First-principles data

## ZrSi4C3Ge2 (space group Imm2, No. 44)
LAK results
remark: doubtful: it includes the strain energy of another functional's geometry
E_form: 0.18 eV/atom

## BaZrV2O8 (space group P-3m1, No. 164)
TASK results
remark: doubtful
mh* (harmonic average over directions): 2.197 mₑ

## KGaOS (space group Pmm2, No. 25)
LDA results
remark: without LO-TO splitting
maximum zone-center phonon frequency (no LO-TO splitting): 472 1/cm

## stannous oxide (SnO) (space group Pca21, No. 29)
r2SCAN+rVV10 results
calculated Eg (direct): 2.380 eV
expt.: SnO (P4/nmm): smallest direct gap 2.27 eV

## TiMnFe2Ir2Al2 (space group Fmm2, No. 42)
PET-OMat-S (machine-learned potential) results
V/N: 13.0 Å³ per atom

## TiCuAgF8 (space group P3m1, No. 156), under an applied pressure of 4 GPa
BEEF-vdW results
calculated bandgap energy: 0.00 eV

## Al4B3As7 (space group R3m, No. 160)
r2SCAN results
electron band mass: 0.13 mₑ

## Si3GeC4 (space group Amm2, No. 38), under an applied pressure of 6 GPa
LDA results
V/N: 10.7 Å³ per atom

## MgCu4P2 (space group P42/mnm, No. 136)
MACE-MPA-0 (machine-learned potential) results
lowest zone-center optical phonon frequency (negative if imaginary): 53.76 1/cm

## Mg6SnO8 (space group Fm-3m)
PBEsol results
electron band mass: 0.34 mₑ

## Mn2CoIn (space group F-43m, No. 216), +1.2% (001) biaxial strain
PET-OMat-S (machine-learned potential) results
E_strained − E_unstrained: 0.355 meV atom⁻¹
average in-plane stress (tensile positive): 0.490 GPa

## LiFeHfSnO6 (space group R3, No. 146)
r2SCAN+rVV10 results
remark: not the ground state
V/N: 11.1 Å³ per atom